Computed values

* diamond cubic Si in Fd-3m, interstitial Rh, charge +1, spin 1, about Td symmetry, nucleus: Si with 4 Si at 2.35 to 2.36 Å, 4.54 Å from the atom with the most spin, mean of 12 alike: HSE06 hybrid DFT (remark: the isotropic part lacks core polarization) principal ²⁹Si hyperfine value (smallest in size) -5.16 MHz, principal ²⁹Si hyperfine value (middle in size) -5.48 MHz, principal ²⁹Si hyperfine value (largest in size) -9.77 MHz